DFT results

Task: estimate the r2SCAN+rVV10 result for a neutral Ti vacancy (next to 12 Co, 3 Nb and 1 Ti) in Ti3NbCo8 (space group Cm) (36-atom cell).
Answer: density of electronic states g(E) within roughly 0.4 eV on either side of the Fermi level 1.305 states/eV per atom